In3GaTe10 (space group Cm) / DFT-LDA (remark: doubtful: it includes the strain energy of another functional's geometry) / ΔE_mix vs. Cc In2Te5 and Cc Ga2Te5 0.808 meV atom⁻¹